crystal	symmetry	method	result
cubic V$_{3}$Ga$_{2}$C	P4$_{1}$32, no. 213	r²SCAN	density 7.02 g/cm³; energy above competing phases 27 meV/atom; cohesive energy 5.02 eV/atom; states at Fermi level 0.46 per eV per atom
cubic Sr$_{3}$CaO$_{4}$	Pm-3m, no. 221	HSE06	calculated band gap 4.86 eV